Simulation summary

At the r2SCAN+rVV10 level, Gd-substituted m-phase HfO$_{2}$ (P21/c) with a Gd cation fraction of 12.5% and a compensating O-vacancy fraction of 3.12% (clamped to the polar phase's (001) plane at +2% biaxial strain, in its own lowest orientation, one quasi-random Hf28Gd4O62 cell) shows an effective coordination number of Gd of 6.6, a mean Gd bond length of 2.304 Å, an effective coordination number of Hf of 6.5, a mean Hf bond length of 2.120 Å, an effective coordination number of O of 3.3 and a mean O bond length of 2.135 Å.

According to harmonic transition-state theory on optB88-vdW//rev-vdW-DF2, the reaction Mo(N(CH3)2)3(NH)* → Mo(N(CH3)2)3N* + H* on Mo/N-terminated β-Mo2N(001) (remark: the same calculation in rev-vdW-DF2 missed its lab check on barriers) has a 200 °C forward rate constant, log10(k/s⁻¹) of 4.5, a 300 °C forward rate constant, log10(k/s⁻¹) of 6.1, a 400 °C forward rate constant, log10(k/s⁻¹) of 7.2 and a log10 of the reverse rate coefficient in s⁻¹ per surface site at 300 °C, for unit coverages of the reacting species of 3.1.

According to LAK on r2SCAN geometries, an In atom (bonded to 6 O; 3.45 Å from the defect) at an O vacancy holding one H (charge -1; as H on metal; the missing O was bonded to 2 In and 2 Zn; nearest metals In at 1.7 Å, Zn at 1.8 Å, In at 2.1 Å, Zn at 2.3 Å and Ga at 3.4 Å) in a-InGaZnO$_{4}$ (low density, 5.24 g/cc) (remark: such values missed their lab check, which had only other elements; a learned potential made the glass; it may ionize in a larger cell; metals trap two of the electrons, and in HSE06 such forms are almost never as stable as charge +1; the sign means little, as η is near 1) has a C_Q(¹¹⁵In) of 99 MHz.

At the PBEsol on HSE06 geometries level, a nitrogen–nitrogen defect pair ($\mathrm{N_{O}}$–$\mathrm{N_{O}}$) in α-quartz silicon(IV) oxide (space group P3$_{2}$21, No. 154) (charge +1, spin 1/2, about C1 symmetry) shows a summed spin population Σρ(N) of 0.86 electrons, a summed spin population Σρ(O) of 0.10 electrons and a summed spin population Σρ(Si) of 0.03 electrons.

At the HSE06 on r2SCAN geometries level, an In atom (bonded to 6 O at 2.11 to 2.59 Å) in amorphous In-Zn oxide (In:Zn = 5:1) (defect-free, quenched sample 1) (remark: such values missed their lab check, which had only other elements; a learned potential made the glass) shows a C_Q(¹¹⁵In) of -215 MHz.

According to HSE06 (relaxed in HSE06), one Cl atom replacing one O atom in amorphous In-Ga oxide (In:Ga atomic ratio 1:1) (Fermi level at the conduction band minimum, against ½Cl2 and ½O2) (remark: a learned potential made the glass; not checked against measurements) has a formation energy spread (1σ) over sites at charge +1 of 0.25 eV.

According to PBEsol + Boltzmann transport with a constant relaxation time, TiPtSi (space group Pnma, No. 62) (r2SCAN structure, axes b < a < c) (remark: the same calculation in r2SCAN missed its lab check on Hall coefficients for a constant mean free path; a component's sign depends on the scattering that is assumed) has an ordinary low-field Hall coefficient R$_{H}$ for B ∥ a at 295 K (negative for electrons) of -23.9 ×10⁻¹⁰ m³/C, an ordinary Hall coefficient R$_{0}$ at 295 K in a weak field parallel to b (negative for electron-like carriers) of 47.0 ×10⁻¹⁰ m³/C, a weak-field ordinary Hall constant at 295 K for a c-axis field (positive if hole-like) of 0.849 ×10⁻¹⁰ m³/C and a directionally averaged low-field Hall coefficient R$_{0}$ at T = 295 K of 7.97 ×10⁻¹⁰ m³/C.

At the scalar-relativistic PBE0 level, an isolated pair of neutral Y and Cs atoms (lowest electronic state found, relative to the separate atoms) (remark: not checked against measurements) shows a V(r = 1.4 Å) of 67.56 eV, a V(r = 1.5 Å) of 47.84 eV, a V(r = 1.6 Å) of 34.13 eV, a V(r = 1.8 Å) of 17.42 eV, a V(r = 2 Å) of 8.654 eV and a V(r = 2.2 Å) of 4.188 eV.

At the r2SCAN+rVV10 level, the reaction [C4H10O3Si]H* + RuO4 → [C4H10O3Si]ORuO2(OH)* at a full inhibitor layer of butyltrihydroxysilane (bound by Si(nBu)(OH)3 + NH2* → SiC4H11O3* + NH3; 3.4 per nm²), less one molecule per cell, on a-Si$_{3}$N$_{4}$ with 4.3 NH$_{2}$/nm² and 4.3 NH/nm² (1.16 nm² cell) (remark: one patch of a glass that a learned potential made; the reference layer relaxed to a lower form; the slab has a lower form) shows a H–O distance of the forming or breaking bond in the activated complex of 1.16 Å, a C–O distance of the forming or breaking bond in the activated complex of 2.66 Å and a C–H distance of the forming or breaking bond in the activated complex of 1.41 Å.

According to rev-vdW-DF2//r2SCAN+rVV10, the etch step *HfF5 + *O + HF(g) + HF(g) → *HfF5-F + *O-H + HF(g) (HF splitting its H-F bond over HfF5 and O, with a second HF as the proton's relay) on amorphous HfO2 with 6.7 F per nm² (at a site where one Hf atom starts bonded to F at 1.89, F at 2.06, F at 2.09, F at 2.15, F at 2.16, O at 1.96 Å, 1.19 nm² cell) (remark: not checked against measurements; one patch of a glass that a learned potential made; one site of one small amorphous model; the surface is metastable, as it has a lower form) has an E$_{coads}$ of both molecules before reaction (negative if bound) of -1.28 eV, an energy change of reaction, separated reactants to products after desorption of -0.44 eV, a reaction energy from the separated reactants to the separated products, at the best site found of -0.67 eV and a reaction energy from the separated reactants to the adsorbed products, before desorption of -1.31 eV.

At the ωB97M-V//ωB97X-D3(BJ) level, the dissociation of InF(OH)$_{2}$⁺ into InF(OH) and OH⁺ in the gas phase (remark: not checked against measurements) shows a dissociation energy at 0 K of 5.76 eV.

According to RPBE + defect scattering theory, a native aluminum interstitial ($\mathrm{Al_{i}}$) in RhAl (rhodium aluminide) (space group Pm$\bar{3}$m, No. 221) (remark: not checked against measurements; a host atom left its site as it relaxed) has a dilute-limit defect resistivity per at.% of 27.4 μΩ cm per at.%.

At the r2SCAN+rVV10 level, a freestanding (110)-oriented tetragonal ZrO$_{2}$ (P42/nmc) thin film with a thickness of 6 cation layers (indexed on a 3.6 × 3.6 × 5.2 Å cell, with 1 H2O taken up on each face per 26 Å² cell) (remark: not checked against measurements; it may have no barrier to the lower form; only metastable) shows a magnitude of the lateral cation–anion polar displacement at the film's mid-thickness of 0.022 Å and an abs. OOP polar displacement, cations vs. anions, film center of 0.004 Å.

At the PBEsol (partly with r2SCAN force constants) + T-matrix and Boltzmann transport level, palladium on the silicon site ($\mathrm{Pd_{Si}}$) in 3C-carborundum (space group F$\bar{4}$3m, No. 216) (charge +2, no free-carrier scattering, 1e20 defects/cm³) (remark: the same calculation in r2SCAN missed its lab check on dopants that give free carriers; the defect's scattering is probably a little low; may not be converged in the phonon mesh; from a small supercell, whose images affect the defect strongly) shows a suppression of the phonon thermal conductivity at 300 K of 61 % and a defect contribution to the thermal resistivity at 300 K of 3.3 m K/kW.

According to r2SCAN-D4//ωB97X-D3(BJ), the gas-phase ion-pair formation e⁻ + Si(tBu)F3 → Si(tBu)F2⁺ + F⁻ + e⁻ (remark: not checked against measurements) has a thermochemical threshold E$_{th}$(0 K) of 10.95 eV.

At the r2SCAN level, a single water molecule incorporated molecularly or as two hydroxyl groups in amorphous indium gallium zinc oxide (In:Ga:Zn = 1:2:1) (at a site beside a void where it rests at charge 0 as two hydroxyls, with O bonded to Ga at 1.94 Å, Zn at 2.23 Å, In at 2.29 Å, and O bonded to Ga at 2.10 Å, Ga at 2.13 Å, Zn at 2.44 Å) (remark: a learned potential made the glass; not checked against measurements, and a related check on crystals missed; one site in one model) shows an E$_{2OH}$ − E$_{molecule}$ of -0.10 eV.

At the DD-RSH-CAM level, palladium on the gallium site ($\mathrm{Pd_{Ga}}$) in GaAs (gallium monoarsenide) (remark: a charge may not be stable; a lower state may be missing) shows an emission linewidth at 300 K for electron capture by the 0 charge state of 0.25 eV.

At the r2SCAN-D4/SMD//B3LYP-D4 with no outer waters level, the aqueous half-reaction [MoOCl(OH)2(H2O)2] + H⁺ + e⁻ ⇌ [MoCl(OH)3(H2O)2] (remark: the same calculation in ωB97M-V/SMD missed its lab check; the method's mean absolute error on like measurements is 0.26 V) shows a standard electrode potential relative to the standard hydrogen electrode (SHE) of -0.44 V.

According to DD-RSH-CAM, interstitial Ni in 2H-WS2 (space group P63/mmc) has a distance between Ni and its nearest neighbor S in the +1 charge state of 2.17 Å and a distance between Ni and its nearest neighbor S in the 0 charge state of 2.12 Å.

According to r2SCAN, tetragonal (P42/nmc) ZrO2 with Sn on 25% of the cation sites (stress-free, one quasi-random Zr24Sn8O64 cell) (remark: not checked against measurements; the tetragonal cell is distorted, and is tetragonal only on average) has a pseudocubic short-axis length of 5.081 Å, an intermediate-length cell edge in the pseudocubic setting of 5.111 Å and a longest cell edge in the pseudocubic setting of 5.327 Å.

At the r2SCAN on r2SCAN+rVV10 geometries level, a surface Ru atom (bonded to 6 Al and 4 Ru, and to Br of the adsorbate; 0.1 Å above the adsorbate-free surface's top heavy atom; one of 4 alike) beside reacted Br2 (split into 2 × Br (on Ru)) on clean (110) surface of RuAl (coverage 1.00 per nm²) (remark: other products may be lower) shows a Bader atomic charge q(Ru) in the electronic ground state of -1.54 e and a final-state Bader charge of Ru, including the core-hole charge of -1.41 e.

At the LAK on r2SCAN geometries level, Cd-substituted InP (F-43m, In-site dopant fraction 6.25%, dopant concentration 1.2×10²¹ cm⁻³) (periodic array of neutral dopants, at the undoped r2SCAN+rVV10 lattice, no spin-orbit coupling) (remark: the same calculation in HSE06 missed its lab check) shows a calculated energy gap change of the dopant-free host with an equal number of holes in a homogeneous neutralizing background of 0.018 eV, a blue shift of the absorption edge of the undoped host at the same hole concentration in jellium of 0.477 eV, an optical effective mass of the undoped host with the same number of holes in a jellium background of 0.581 mₑ and an unscreened ħω_p (undoped host, same hole concentration in jellium) of 1.71 eV.

At the RPBE on rescaled PBEsol geometries level, the (021) surface of NiSi2 (fluorite structure, unreconstructed, terrace ending in a whole Si-Ni-Si layer, vicinal to (111), third lowest-energy edge termination in PBEsol at midway chemical potentials, whose least coordinated atom is Si with 4 neighbours, stoichiometric) (remark: not checked against measurements) shows a work function φ of 4.72 eV.

At the r2SCAN-D4/SMD//B3LYP-D4 level, the aqueous oxidation of the Si-Si bond of SiF-Si at a corner of a ten-atom cage cut from silicon and capped with H, as on a (111) face (a cluster model of silicon) by peracetic acid (3 further explicit waters, etchant at 1 mol/L, multistep oxidation) (remark: this method missed its lab check; the change with temperature is unreliable) shows a decadic logarithm of the Eyring–Polanyi rate per bond in s⁻¹ at 80 °C with etchant at 1 mol dm⁻³ of 2.0.

At the r2SCAN level, R3m-phase InGaZnO$_{4}$ doped on the Zn site at Ta/(Ta + Zn) = 25 at.% (3.1×10²¹ Ta atoms/cm³) (crystal with Ga and Zn in separate layers, periodic array of neutral dopants, at the undoped r2SCAN lattice, site symmetry m, no spin-orbit coupling) (remark: not checked against measurements; another form is close in energy, and other methods may prefer it; one dopant per cell can't show mixed charge states) shows a number of conduction electrons per impurity atom of 2.

At the r2SCAN-D4//ωB97X-D3(BJ) level, the gas-phase dissociative ionization e⁻ + B(NH3) → B⁺ + NH3 + 2 e⁻ (remark: not checked against measurements; the neutral has a lower form) shows a thermochemical threshold E$_{th}$(0 K) of 9.50 eV.

According to transition-state theory on optB88-vdW//r2SCAN+rVV10, the reaction Ta(NtBu)(NMe2)3 → Ta(NtBu)(NMe2)2* + NMe2* (Ta(NtBu)(NMe2)3 = (tert-butylimido)tris(dimethylamido)tantalum) at a full inhibitor layer of aniline (bound by aniline → C6H6N* + ½ H2; 1.9 per nm²) on bare Ru(0001) surface (1.57 nm² cell, gas at 10 Pa) (remark: not checked against measurements; from a constrained structure, not a true saddle; with estimated vibrations) has a log k (base 10, k in s⁻¹) for the surface reaction from the adsorbed state at 250 °C of -4.4.

According to transition-state theory on r2SCAN+rVV10, the reaction O-H* + BuCHCH2 → O-(BuCHCH2·H)* (BuCHCH2 = 1-hexene) on amorphous Al$_{2}$O$_{3}$ surface with an OH density of 7.2 nm⁻² (1.11 nm² cell, gas at 10 Pa) (remark: this method missed its lab check on sticking probabilities; one patch of a glass that a learned potential made; the slab has a lower form) has an Arrhenius activation energy for reaction from the adsorbed state (250 °C) of 1.36 eV, a log10 A (s⁻¹), reaction from the adsorbed state, 250 °C of 10.5, a log k (base 10, k in s⁻¹) for the surface reaction from the adsorbed state at 250 °C of -2.6, a base-10 logarithm of the reverse rate coefficient in s⁻¹ at 250 °C of -2.1 and a base-10 logarithm of the per-site forward rate in s⁻¹ at 250 °C, assuming no reverse reaction of -9.0.

At the ωB97M-V//ωB97X-D3(BJ) level, the gas-phase dissociation Hf(NMe2)3(OH)⁻ → Hf(NMe2)3⁻ + OH (remark: not checked against measurements; more diffuse functions might bind the anion more; the ion is at best metastable) shows a dissociation energy at 0 K of 5.04 eV.

According to scalar-relativistic r2SCAN, the Nb + I system (two neutral atoms in free space) (lowest electronic state found, head-on collision, by centre-of-mass energy) (remark: not checked against measurements) has a closest-approach distance at 1 eV of 2.039 Å, a closest-approach distance at 3 eV of 1.959 Å, a closest-approach distance at 10 eV of 1.788 Å, a closest-approach distance at 30 eV of 1.554 Å, a closest-approach distance at 100 eV of 1.251 Å and a closest-approach distance at 300 eV of 0.969 Å.

According to HSE06 on r2SCAN geometries, the O atom (of those within 4 Å) whose 1s level changes most at an O vacancy (charge +2) in amorphous Ga-Zn oxide (Ga:Zn = 1:1) (remark: such values missed their lab check; a learned potential made the glass; some sites include a lasting rearrangement of the glass) has a mean abs(C_Q) of ¹⁷O over 8 sites of 4.89 MHz, a smallest magnitude of C_Q = e²qQ/h for ¹⁷O among 8 sites of 1.81 MHz, a largest absolute ¹⁷O NQCC (C_Q) of 8 oxygen sites of 6.87 MHz and a 1σ scatter of absolute ¹⁷O C_Q values over 8 sites of 1.94 MHz.

According to HSE06 + Boltzmann transport with a constant mean free path, SrPtSb (space group P$\bar{6}$m2, No. 187) (r2SCAN structure) (remark: the same calculation in r2SCAN missed its lab check; without dispersion, so weakly bound layers or chains may lie too far apart; so anisotropic that a polycrystal's value can lie far from the mean) has an ordinary low-field Hall coefficient R$_{H}$ for B ∥ a at 295 K (negative for electrons) of 3.31 ×10⁻¹⁰ m³/C, a weak-field ordinary Hall constant at 295 K for a c-axis field (positive if hole-like) of 4.49 ×10⁻¹⁰ m³/C and a directionally averaged low-field Hall coefficient R$_{0}$ at T = 295 K of 3.71 ×10⁻¹⁰ m³/C.